First-principles data

DFT (r2SCAN) predicts that an In atom (bonded to 5 O; 3.24 Å from the defect) at interstitial H (charge -1; as H on metal; nearest metals Ga at 1.8 Å, In at 2.0 Å, Zn at 2.3 Å, Ga at 2.9 Å and In at 3.2 Å) in InGaZnO4 in the amorphous phase (remark: not checked against measurements; a learned potential made the glass; usually not the lowest form at this charge; includes a lasting rearrangement of the glass; without the cell's charged background, about 0.2 eV higher per unit of positive charge; with the core hole its sign may differ) has an initial-state indium 1s core-electron binding energy minus its mean value in the film without defects of -0.23 eV and an initial-state contribution to the In 1s binding energy shift, referenced to the same atom with no defect present of 0.00 eV.